DFT results

FeSi-type osmium monosilicide (P2$_1$3, cubic) | HSE06 | calculated E$_g$ (direct): 1.19 eV; vs observed: band gap 0.34 eV (cubic)